Calculated properties

Calculations on a neutral vacancy on the arsenic sublattice (site 5 of 5) in InAl₅PAs₅ (space group Cm) (supercell size: 36 atoms) with DFT (PBEsol) (remark: doubtful: the moment doesn't fit the electron count, so bands are partly filled on this k-mesh) yield a total magnetization of the cell of 0.822 μB and a max. atomic spin moment ms of 0.056 μB. With DFT (PBEsol), we obtain for a bismuth substitutional on tin in ordered Sn₀.₂Si₀.₈C (space group P3m1) (site fraction 1/4) (remark: doubtful: the moment doesn't fit the electron count, so bands are partly filled on this k-mesh) a total magnetization of the cell of 0.871 μB and a max. atomic spin moment ms of 0.191 μB. Calculations on an aluminum substitutional on tin in alpha-SnSe (space group Pnma) (12.5% Al doping) with HSE06@PBE yield a total magnetization of the cell of 1 μB and a max. atomic spin moment ms of 0.142 μB. With r2SCAN+D3(BJ), we obtain for Sb substituting for W (site 2 of 4) in W4S5Se3 (space group Cm) (12.5% Sb) a total magnetization of the cell of 1 μB and a max. atomic spin moment ms of 0.252 μB. With DFT (PBEsol), we obtain for a niobium substitutional on tin (site 2 of 2) in Sn₂GeSiO₈ (space group Cmm2) (site fraction 1/8) a total magnetization of the cell of 0.926 μB. Calculations on a neutral In vacancy in Cu2InGaO4 (space group P-3m1) (32-atom cell) with PW91 yield a total magnetization of the cell of 3 μB and a max. atomic spin moment ms of 0.275 μB. Calculations on a gold substitutional on magnesium (6-fold site) in Mg₂Sn₃O₈ (space group P6₃mc) (site fraction 1/4) with DFT (PBE) yield a total magnetization of the cell of 1.061 μB and a max. atomic spin moment ms of 0.549 μB. With PBEsol+U, we obtain for La substituting for Sr in cubic SrTiO3 (space group Pm-3m) (1 in 8) (remark: doubtful) a total magnetization of the cell of 0.185 μB and a max. atomic spin moment ms of 0.025 μB. With RPBE+D3, we obtain for a neutral Te vacancy (site 2 of 4) in a sheet of Bi2Sb2SeSTe4 (20-atom cell) (remark: doubtful) a total magnetization of the cell of 0.095 μB. With r2SCAN meta-GGA, we obtain for Al substituting for Co in CoF2 (space group P42/mnm) (under -1.6% of biaxial strain in the (001) plane, 1 in 8) a total magnetization of the cell of 20 μB and a max. atomic spin moment ms of 2.563 μB. Calculations on an iron substitutional on silicon (site 1 of 2) in α-Si₃N₄ (space group P31c) (site fraction 1/12) with DFT (PBEsol) yield a total magnetization of the cell of 4 μB and a max. atomic spin moment ms of 3.250 μB. Calculations on a fluorine substitutional on oxygen (next to 1 Si and 2 Ti) in TiSiO₄ (space group Cmmm) (12.5% F doping) with DFT (PBE) (remark: doubtful) yield a total magnetization of the cell of 1 μB and a max. atomic spin moment ms of 0.527 μB. Calculations on a neutral vacancy on the indium sublattice (site 2 of 3) in ordered In₀.₅Al₀.₅As (space group P1) (supercell size: 24 atoms) with DFT (PBEsol) (remark: doubtful) yield a total magnetization of the cell of 0.093 μB and a max. atomic spin moment ms of 0.023 μB. With DFT (PBEsol), we obtain for a manganese substitutional on copper in RhCuAl₄ (space group I422) (site fraction 1/4) (remark: doubtful) a total magnetization of the cell of 1.728 μB. With PBE+D3(BJ), we obtain for a neutral In vacancy (next to 1 In and 3 S) in In2SeS (space group P-6m2) (32-atom cell) (remark: doubtful: the moment doesn't fit the electron count, so bands are partly filled on this k-mesh) a total magnetization of the cell of 0.583 μB and a max. atomic spin moment ms of 0.047 μB. With DFT (PBEsol), we obtain for a tin substitutional on arsenic in K₂GeAs₂ (space group C2/c) (site fraction 1/12) a total magnetization of the cell of 1 μB and a max. atomic spin moment ms of 0.534 μB. Calculations on a neutral vacancy on the zinc sublattice in ZnCdTi₂O₆ (space group R3) (supercell size: 40 atoms) with DFT-LDA yield a total magnetization of the cell of 1.996 μB and a max. atomic spin moment ms of 0.131 μB. Calculations on an aluminum substitutional on germanium (site 2 of 2) in SnGe₂N₄ (space group P2₁/m) (site fraction 1/8) with r2SCAN meta-GGA yield a total magnetization of the cell of 1 μB and a max. atomic spin moment ms of 0.270 μB. Calculations on an antimony substitutional on sulfur in chalcopyrite LiInS₂ (space group I-42d) (25% Sb doping) with revPBE yield a total magnetization of the cell of 1 μB and a max. atomic spin moment ms of 0.392 μB. Calculations on a carbon substitutional on nitrogen (site 4 of 8) in ordered Ge₁.₅Si₁.₅N₄ (space group Pm) (site fraction 1/16) with r2SCAN meta-GGA yield a total magnetization of the cell of 0.999 μB and a max. atomic spin moment ms of 0.420 μB. Calculations on an ytterbium substitutional on europium in EuTe (space group I4/mmm) (biaxial ε∥ = -2% on (001), 25% Yb) with HSE06 hybrid DFT (remark: 4f moments left out) yield a total magnetization of the cell of 21 μB and a max. atomic spin moment ms of 6.723 μB. With DFT (PBEsol), we obtain for a neutral interstitial carbon atom in MnFe₃ (space group Pm-3m) (supercell size: 32 atoms) (remark: doubtful) a total magnetization of the cell of 0.002 μB. With HSE06 hybrid DFT, we obtain for a neutral vacancy on the phosphorus sublattice in LiNiP₂O₇ (space group C2) (supercell size: 33 atoms) a total magnetization of the cell of 4 μB and a max. atomic spin moment ms of 1.685 μB. Calculations on a neutral vacancy on the indium sublattice in ordered In₀.₂₅Al₀.₇₅As (space group Amm2) (supercell size: 32 atoms) with DFT-LDA (remark: doubtful) yield a total magnetization of the cell of 0.246 μB and a max. atomic spin moment ms of 0.072 μB.